Computed values

- NbMoS4, sheet: rSCAN density of states within about 0.2 eV of the Fermi level 0.443 states/eV per atom
- molybdenum: DFT-PBE density of states within about 0.2 eV of the Fermi level 0.630 states/eV per atom, mean Fermi velocity 7.780 10⁵ m/s, shear modulus (Hill average) 119.3 GPa, Young's modulus (Hill average) 310.2 GPa, elastic constant C11 458.7 GPa, elastic constant C12 158.6 GPa; vs expt.: shear modulus 120 GPa (polycrystal, arc-cast), Young's modulus 324 GPa (bcc, 298 K), C11 441 GPa (single crystal, 293 K), C12 176 GPa (single crystal, 293 K, ultrasonic)